First-principles data

Q: What does PBEsol give for Ga₂Al₂P₃As in Pm (+2.4% biaxial strain in the (100) plane)?
A: The lowest zone-center optical phonon frequency (negative if imaginary) is 75.32 cm⁻¹.